First-principles data

Formula; System; Functional; Remark; Result
a C vacancy with added 3 H near the interface of nitrided SiO2 on the polar faces of 4H-SiC; 3.8 Å into the 4H-SiC from interface 1, the Si face, (0001), of 4H-SiC against nitrided SiO2; r2SCAN; "one site in one model; not checked against measurements"; "binding energy (positive if bound) relative to 3 free H atoms (charge +2 before and after) 5.30 eV; binding energy (positive if bound) relative to 3 free H atoms (charge +1 before and after) 7.60 eV; binding energy (positive if bound) relative to 3 free H atoms (charge 0 before and after) 7.26 eV; binding energy (positive if bound) relative to 3 free H atoms (charge -1 before and after) 7.25 eV; binding energy (positive if bound) relative to 3 free H atoms (Fermi level at the VBM of 4H-SiC) 6.57 eV; binding energy (positive if bound) relative to 3 free H atoms (Fermi level at mid-gap of 4H-SiC) 7.60 eV"
perovskite SrSnO3; (111) film at 0% biaxial strain, space group Pnma, pseudocubic axes a ≤ b ≤ c; LDA; "the same calculation in r2SCAN+rVV10 missed its lab check; r2SCAN+rVV10 missed a lab check of how strain shifts anatase's soft mode"; "soft-mode share of the ionic permittivity along b 0.20; soft-mode share of the ionic permittivity along c 0.20"